DFT results

Compound; Symmetry; Method; Remark; Magnetic moment [Bohr magnetons per atom]
HfMo3Se8; P3m1; HSE06+D3; -; 0.00
Pr2Y3Pt3; P-421c; DFT (r2SCAN); 4f moments left out; 0.00
Co(SCN)2; C2/m; r2SCAN+rVV10; the magnetic order is undecided; 0.00
Pb2Lu5Ta17O54; P1; r2SCANh; -; 0.00
Ga37As34; P3m1; r2SCAN+rVV10; -; 0.00
Rb5Gd2Sc3O10; C2/m; r2SCAN+rVV10; -; 0.00
Y2Si2Sb; R-3m; DFT (r2SCAN); -; 0.00
BiIF2; P3m1; r2SCAN+rVV10; -; 0.00
Na2W2O7; Cmce; DFT (r2SCAN); -; 0.00
grossite (CaAl4O7); -; DFT (r2SCAN); -; 0.00
AgPb2Nb3O10; P3m1; DFT (r2SCAN); -; 0.00
GaS; R-3m; r2SCAN+rVV10; -; 0.00
Hg3W8Se16; P-3m1; r2SCAN+rVV10; -; 0.00
AgCu3O4; Cmmm; DFT (r2SCAN); the magnetic order is undecided; 0.13
Al2GeS; I-42d; hybrid DFT (HSE06); -; 0.00
Ba2MnNi2; P-3m1; r2SCAN+rVV10; -; 0.00